First-principles data

| crystal | space group | case | functional | remark | substitution energy [eV] |
|---|---|---|---|---|---|
| AlB2 | P6/mmm | Zr_Al defect, 1 in 18 | r²SCAN+SOC | doubtful | -1.90 |
| ordered In0.375Ga0.125Al0.5P | P3m1 | Ge_Al defect (site 2 of 4), 1 in 12 | PET-OMat-S (machine-learned potential) | - | 1.57 |
| hexagonal MnCoGe | P63/mmc | Bi substituting for Mn, 1 in 12 | r²SCAN | - | 3.90 |
| Rb2CdFCl3 | Immm | Ba_Rb defect, 1 in 10 | HSE | doubtful: it includes the strain energy of another functional's geometry | -0.60 |
| CaZn2Ga3 | P6/mmm | Al_Zn defect, 1 in 12 | SevenNet-l3i5 (machine-learned potential) | - | 0.05 |
| SrAlGeH | P3m1 | Hg_Al defect, 1 in 18 | PET-MAD-S 1.6 (machine-learned potential) | - | 0.80 |
| CaMg8Y3 | P3m1 | Ti_Y defect (next to 3 Ca, 12 Mg and 1 Y), 1 in 9 | PET-OMat-S (machine-learned potential) | - | 1.57 |
| Cu2SnTe3 | Cm | Bi_Cu defect, 1 in 10 | DFT-LDA | doubtful: it includes the strain energy of another functional's geometry | 1.21 |
| Ru6CoAg | P4/mmm | Cd_Ag defect, 1 in 4 | HSE | - | -0.24 |
| Ge3Si7C2 | P3m1 | Sb substituting for Ge (next to 1 Ge and 3 Si), 1 in 12 | GGA-PBEsol | - | 1.09 |
| A15 V3Au | Pm-3n | Ag_V defect, 1 in 24 | r²SCAN | - | 1.04 |
| Sc10Ge3Te3 | P31m | As_Ge defect, 1 in 9 | WC | doubtful: it includes the strain energy of another functional's geometry | -0.66 |
| Pb3O4 | Pbam | Zn_Pb defect (site 2 of 2), 1 in 12 | r²SCAN | - | 0.12 |
| MgZn2O3 | C2221 | Cu substituting for Mg, 1 in 8 | SevenNet-l3i5 (machine-learned potential) | - | 4.87 |
| Ca2Pt3CuAl4 | C222 | Ni_Al defect (site 1 of 3), 1 in 12 | r²SCAN+rVV10 | - | 1.49 |
| LaPtPdIn | R3m | Ag_In defect, 1 in 8 | GGA-PBEsol | - | 0.86 |
| trirutile WV2O6 | - | Mg_W defect, 1 in 4 | r²SCAN | doubtful | -1.00 |
| ScPdP | P31m | Au_Pd defect, 1 in 9 | HSE | doubtful: it includes the strain energy of another functional's geometry | 1.61 |
| PdSnSe3 | - | Bi_Se defect (next to 3 Pd) in a sheet, 1 in 12 | r²SCAN+D3(BJ) | - | 0.44 |
| Sr3CaF8 | I4/mmm | Na substituting for Ca, 1 in 4 | HSE | - | 8.34 |
| Ta3W13 | Amm2 | Nb_Ta defect (next to 2 Ta and 6 W), 1 in 6 | GGA-PBEsol | - | 0.08 |
| Nb2MoCu | P4/mmm | Hf_Mo defect, 1 in 8 | r²SCAN+SOC | doubtful: it includes the strain energy of another functional's geometry | 0.84 |
| MgPd3Au3 | P63/m | Cd substituting for Pd, 1 in 12 | PET-OMat-S (machine-learned potential) | - | -0.15 |
| Mn2CoGa | F-43m | Pt_Co defect, 1 in 8 | PET-OMat-S (machine-learned potential) | - | -0.46 |
| BaIn2O4 | I4_1/amd | N_O defect, 1 in 16 | SevenNet-0+D3(BJ) (machine-learned potential) | - | 4.50 |
| V3Co | Pm-3n | Ge substituting for V, 1 in 24 | GGA-PBEsol | - | -0.31 |
| W2NCl8 | P-1 | O_N defect, 1 in 4 | rVV10 | - | -2.05 |
| CaP2N4 | Cc | Mo_P defect (site 2 of 2), 1 in 8 | HSE | - | 2.61 |
| CsCl-type RhIn | - | Mg_In defect, 1 in 16 | HSE | - | -0.80 |
| URu2Si2 | C2/m | Y_U defect, 1 in 6 | MACE-MPA-0 (machine-learned potential) | - | -1.07 |
| Ta4Ir | I4/m | Cu_Ir defect, 1 in 5 | GGA-PBEsol | - | 2.02 |
| PdCoGe | P-62m | Mn_Co defect, 1 in 9 | PET-OMat-S (machine-learned potential) | not the ground state | -0.63 |